First-principles data

Si3H8 adsorbed on a-Si₃N₄ slab terminated by NH₂ (4.3 nm⁻²) and NH (4.3 nm⁻²) (1.16 nm² periodic slab model) was studied in r2SCAN+rVV10 (remark: one patch of a glass that a learned potential made; the slab has a lower form), where its minimum adsorbate–surface H–H distance equals 2.09 angstrom. Within LDA, wurtzite Al0.67Sc0.33N with Zn on 4.17% of the cation sites and Si on 4.17% of the cation sites (stress-free, one quasi-random Al28Sc16Si2Zn2N48 cell) (remark: the same calculation in r2SCAN+rVV10 missed its lab check) is found to have a kt2 (electromechanical coupling) of 25.3 %. Within LAK on r2SCAN geometries, a Zn atom (neighbours O at 1.97, 1.99, 2.01, 2.09 and 2.30 Å; nearest metal Ga at 2.95 Å; 2.18 Å from the defect) at interstitial H (charge +1; as a hydroxyl; nearest metals Zn at 2.2 Å, Zn at 2.4 Å, Zn at 2.7 Å, In at 2.7 Å and In at 2.9 Å) in amorphous InGaZnO₄ (remark: such values missed their lab check; a learned potential made the glass) is found to have an electric quadrupole interaction constant C_Q(⁶⁷Zn) of 20.7 MHz and an EFG asymmetry parameter η of 0.36. Within r2SCAN with a full core hole, an O atom (neighbours Ga at 1.87 Å (which has 4 O), Zn at 2.01 Å (4 O), In at 2.09 Å (5 O); 2.37 Å from the defect) at an O vacancy (charge +2; the missing O was bonded to 2 In and 1 Zn; nearest metals Zn at 2.1 Å, In at 2.4 Å, In at 2.4 Å, Zn at 3.0 Å and In at 3.3 Å) in amorphous 5:1:6 indium-gallium-zinc oxide (1 eV line broadening, absolute energy scale set by the measured peak of ZnO) (remark: such values missed their lab check; a learned potential made the glass; includes a lasting rearrangement of the glass) is found to have a X-ray absorption onset E_onset at the O K edge (0.25 Mb criterion) of 531.64 eV, a normalized first moment of the O K-edge XAS spectrum over 528–548 eV of 538.45 eV, an O K-edge XAS peak position (1st of 3 peaks) of 532.7 eV, an energy of the 2nd of 3 peaks in the O K-edge XANES of 537.3 eV and an energy position of peak 3 of 3 in the O K-edge absorption spectrum of 544.4 eV. Within r2SCAN, an O atom (bonded to 4 In; 2.95 Å from the defect) at an O vacancy holding one H (charge -1; as H on metal; the missing O was bonded to 2 In and 2 Zn; nearest metals In at 1.7 Å, Zn at 1.9 Å, Zn at 2.0 Å, Zn at 2.6 Å and Zn at 3.3 Å) in amorphous 1:1:2 indium-gallium-zinc oxide (remark: not checked against measurements; a learned potential made the glass; it may ionize in a larger cell; metals trap two of the electrons, and in HSE06 such forms are almost never as stable as charge +1; includes a lasting rearrangement of the glass; without the cell's charged background, about 0.2 eV higher per unit of positive charge; with the core hole its sign may differ) is found to have an O 1s binding energy shift in the initial-state approximation, relative to the O mean in the pristine film of 0.02 eV and an O 1s binding energy shift without final-state effects, relative to the same atom in the absence of the defect of -0.11 eV. NTa in P6̄m2, #187 (WC structure, under uniaxial compressive stress along [0001]) was studied in PBEsol, where its compressive Cauchy stress at a compressive strain of 0.8% equals 6.50 GPa, its compressive Cauchy stress at a compressive strain of 2% equals 16.8 GPa, its compressive Cauchy stress at a compressive strain of 4% equals 35.3 GPa, its compressive Cauchy stress at a compressive strain of 6% equals 55.9 GPa, its compressive Cauchy stress at a compressive strain of 8% equals 78.6 GPa and its compressive Cauchy stress at a compressive strain of 10% equals 103.7 GPa. Within r2SCAN+rVV10//rev-vdW-DF2, breakdown of MoO(CH₂CHCHCH₂) already adsorbed on molybdenum (110) into MoO* and CH₂CHCHCH₂* (remark: this method puts whole depositions too far uphill; close to its periodic image, so may depend on the cell's size) is found to have a surface reaction energy ΔE, each adsorbate in its own cell of 0.53 eV. Within scalar-relativistic r2SCAN, a two-atom system of uncharged Tc and Tl in free space (lowest state identified, negative values mean the thallium end is negative) is found to have an electric dipole moment μ(r = 1.5 Å) of -1.66 D, an electric dipole moment μ(r = 1.6 Å) of -1.59 D, an electric dipole moment μ(r = 1.8 Å) of -0.39 D, an electric dipole moment μ(r = 2 Å) of -0.33 D, an electric dipole moment μ(r = 2.2 Å) of -0.25 D and an electric dipole moment μ(r = 2.4 Å) of -0.17 D.